AmScSb in P4/nmm was studied in r2SCAN+rVV10, where its magnetization M equals 3.0 μB/atom.

Within r2SCAN+U, cobalt yellow (K3Co(NO2)6) is found to have a ΔE_f of -0.9 eV per atom.

Within DFT-r2SCAN, Ti4Mo3Pd in Pmmm is found to have a plasma frequency of 5.36 eV, a root-mean-square Fermi velocity of 4.09 ×10⁵ m/s, a resistivity–mean free path product (ρλ) of 7.53 ×10⁻¹⁶ Ω m², a lowest free-carrier plasma energy of 4.15 eV, a maximum plasma energy ħω_p of 6.49 eV and a resistivity–mean free path product along the best axis of 5.45 ×10⁻¹⁶ Ω m².

NiGeP3 in Cc was studied in DFT-r2SCAN, where its first-neighbor distance r(P–P) equals 2.21 angstrom, its distance between the nearest nickel and phosphorus atoms equals 2.23 angstrom and its distance between the nearest nickel and germanium atoms equals 2.38 angstrom.